Simulation summary

Compound; Space group; System; Method; Result; measured
UON; F-43m, no. 216; -; DFT (r2SCAN); "density 11.74 g/cm³; energy above competing phases 27 meV/atom; cohesive energy 6.96 eV/atom"; -
FeSc2Si2; Immm, no. 71; -; DFT (r2SCAN); "density 4.11 g/cm³; energy above competing phases 50 meV/atom; cohesive energy 5.08 eV/atom; states at Fermi level 0.47 per eV per atom"; -
Sr; Fm-3m, no. 225; -; DFT (r2SCAN); "density 2.54 g/cm³; energy above competing phases 0 meV/atom; cohesive energy 1.80 eV/atom; states at Fermi level 0.69 per eV per atom"; density 2.6 g/cm³ (α, 300 K), cohesive energy 164 kJ/mol (0 K)
AgLi2Sb; F-43m, no. 216; -; DFT (PBE); "density 5.49 g/cm³; energy above competing phases -25 meV/atom; cohesive energy 2.57 eV/atom"; -
VFe2O5; C2/c, no. 15; -; r2SCAN+U; "density 4.90 g/cm³; energy above competing phases 28 meV/atom"; -
CoMoO6H6; P21, no. 4; -; r2SCAN+U+rVV10; "density 3.64 g/cm³; energy above competing phases 48 meV/atom"; -
SiTeS; R-3, no. 148; -; DFT (r2SCAN); "density 2.98 g/cm³; energy above competing phases 35 meV/atom; cohesive energy 3.69 eV/atom"; -
CoFeGaO4; Imma; -; r2SCAN+U; "density 5.63 g/cm³; energy above competing phases 26 meV/atom"; -
GaMnY; P-62m, no. 189; -; DFT (PBE); "density 5.88 g/cm³; energy above competing phases 139 meV/atom; cohesive energy 3.88 eV/atom; states at Fermi level 0.81 per eV per atom"; -
CrNaH4; Cm, no. 8; -; DFT (r2SCAN); "density 2.16 g/cm³; cohesive energy 2.42 eV/atom"; -
Fe2NaSe2; C2/m, no. 12; -; DFT (r2SCAN); "density 4.91 g/cm³; cohesive energy 3.67 eV/atom; states at Fermi level 0.168 per eV per atom"; -
Zr2EuCaO6; Pmn21, no. 31; -; DFT (r2SCAN); "density 5.87 g/cm³; energy above competing phases 4 meV/atom; cohesive energy 6.85 eV/atom"; -
CoBa2O3; Cmcm, no. 63; -; r2SCAN+U; density 5.61 g/cm³; -
Be2Cu3Li; C2221, no. 20; no spin; DFT (r2SCAN); "density 5.52 g/cm³; cohesive energy 3.50 eV/atom; states at Fermi level 0.32 per eV per atom"; -
Sr4Bi2O; I4/mmm; no spin; DFT (r2SCAN); "density 5.88 g/cm³; cohesive energy 3.80 eV/atom"; -
Fe2SrBaO5; Immm, no. 71; -; DFT (r2SCAN); "density 5.53 g/cm³; energy above competing phases 107 meV/atom; cohesive energy 5.30 eV/atom"; -